Crystal & Symmetry & Case & Theory & Result & expt. \\
\hline
TiGe$_{2}$O$_{6}$ & R3 & - & HSE06 & theoretical band gap 4.50 eV & - \\
Heusler YCu$_{2}$In & Fm$\bar{3}$m & - & r2SCAN & density 7.66 g/cm³; energy above competing phases 42 meV/atom; cohesive energy 3.94 eV/atom; states at Fermi level 0.33 per eV per atom & - \\
Ca$_{2}$CdP$_{2}$ & Cmc2$_{1}$ & - & r2SCAN & electron mass in the lightest direction 0.20 mₑ; electron mass in the heaviest direction 1.37 mₑ; density-of-states mass of the electrons 0.76 mₑ; electrons' distance to the next band at their edge 1.03 eV; electrons' least distance to the next band, among the states near their edge 0.00 eV; distance from the electrons' edge to the other spin's 0.00 eV & - \\
MgS$_{2}$ & P$\bar{4}$2$_{1}$m & - & LDA & depth of absorption at 30.4 nm by TDDFT 422.6 nm; depth of absorption at 58.4 nm by TDDFT 19.9 nm; reflectance at 30.4 nm by TDDFT 0.15 %; reflectance at 58.4 nm by TDDFT 7.2 %; depth of absorption at 30.4 nm over that at 58.4 nm 21.2 & - \\
SrTiF$_{6}$ & R$\bar{3}$ & - & r2SCAN & volume 12.7 Å³ per atom & - \\
Ir2B & P63/mmc & - & r2SCAN & density 18.48 g/cm³; energy above competing phases 47 meV/atom; cohesive energy 6.97 eV/atom; states at Fermi level 0.60 per eV per atom & - \\
Sr$_{2}$TaTcO$_{6}$ & Fm$\bar{3}$m & - & r2SCAN & volume 12.8 Å³ per atom & - \\
La3GaBr3 & Pm-3m & - & PBEsol & product of λ and the phonons' mean square energy 27 meV²; logarithmic mean energy of the phonons that couple 11.5 meV & - \\
SrIBrF & C2/m & - & r2SCAN & formation energy -2.50 eV per atom & - \\
Na$_{23}$Ba$_{6}$B$_{30}$ & P4/mmm & wavelength: 800, thickness: 10 & r2SCAN & redness a* 23; yellowness b* 32; chroma C* 39; share of sunlight that a flat surface absorbs 35 %; transmittance of daylight through a film 10 nm thick 84 %; width of the hyperbolic range of photon energy 0.00 eV & - \\
Ca2O(OH)2 & R-3m & - & HSE06 & theoretical least direct gap 5.89 eV & - \\
LiAu2I3 & C2221 & - & r2SCAN+rVV10 & theoretical least direct gap 1.92 eV & - \\
RbIn$_{4}$Bi$_{3}$ & P4/mmm & - & r2SCAN+rVV10 & volume 34.0 Å³ per atom & - \\
Sr$_{3}$RuC$_{4}$N$_{4}$ & P1 & - & a learned potential, harmonic, on a structure that the potential relaxed and DFT didn't & lowest optical phonon at Γ (negative if imaginary) by a learned potential 65 cm⁻¹; highest phonon at Γ without the LO shift by a learned potential 1939 cm⁻¹; lowest phonon among the waves that double the cell (negative if imaginary) by a learned potential 23 cm⁻¹; most imaginary phonon (negative, or 0 if there is none) by a learned potential 0 cm⁻¹; top of the phonon spectrum by a learned potential 1962 cm⁻¹; mean phonon frequency by a learned potential 448 cm⁻¹ & - \\
ZrNbRh$_{6}$ & P6$_{3}$/mmc & - & r2SCAN & net magnetic moment 0.00 μB per atom & - \\
CdSiAs$_{2}$ & P$\bar{4}$m2 & - & r2SCAN+rVV10 & net magnetic moment 0.00 μB per atom & - \\
Ba2MnCd3Sb4 & P3m1 & - & r2SCAN+rVV10 & net magnetic moment 0.00 μB per atom & - \\
AuSnSb & P213 & - & r2SCAN & share of sunlight that a flat surface absorbs 34 %; plasmonic quality −ε1/ε2 at 633 nm 0.12; reflectance at 633 nm 66 %; transmittance of daylight through a film 10 nm thick 11 %; contrast of the reflectance between polarisations at 633 nm 0 points; mean ε2 of the transitions between bands from 800 to 2500 nm 50.5 & - \\
AgBa$_{2}$PF$_{2}$ & P6$_{3}$/mmc & - & HSE06 & theoretical least direct gap 1.64 eV & - \\
rock-salt ZrC & Fm-3m & - & r2SCAN, fully quasi-harmonic & mean linear thermal expansion at 300 K in the full quasi-harmonic approximation by r2SCAN 6.0 10⁻⁶/K & linear thermal expansion coefficient = 6.73 10⁻⁶/K (293 to 1373 K) \\
RbBiF$_{4}$ & R$\bar{3}$m & - & HSE06 & theoretical band gap 6.12 eV & - \\
SrBi$_{2}$Sb & P4/mmm & - & PBEsol & theoretical band gap 0.00 eV & - \\
PdSeO$_{4}$ & C2/c & - & HSE06 & theoretical least direct gap 3.46 eV & - \\
NaAlTe2 & Fdd2 & - & HSE06 & theoretical band gap 3.02 eV & - \\